Calculated properties

According to HSE03+SOC, K5AuO2Se [P4/mmm] (on the lattice of K5AuO2Te) has a min. optical phonon freq. at Γ (imag. as negative) of 52.14 1/cm.